Computed values

Within r²SCAN, TiZr6Bi (R-3) is found to have a calculated band gap of 0.00 eV.
Within r²SCAN, Hf4B2GeZn (P-6m2) is found to have a density of states within about 0.2 eV of the Fermi level of 0.542 states/eV per atom.